compound & symmetry & case & functional & remark & ionization energy [eV] \\
\hline
LuScS2Br2 & - & Te substituting for Br (next to 2 Lu) in a sheet, 1 in 12 & DFT (PBEsol) & doubtful & 6.15 \\
α-SrUO4 & - & (11-20) surface plane, 7.8-Å-thick slab & PBEsol+U & - & 4.79 \\
ordered Cd0.8Hg0.2S & Imm2, No. 44 & (100) surface plane, 8.3-Å-thick slab & WC & - & 5.87 \\
MnCoO4 & C2/m, No. 12 & freestanding sheet, 1-layer & HSE06+D3(BJ) & doubtful: this k-mesh is coarse for a metal & 9.56 \\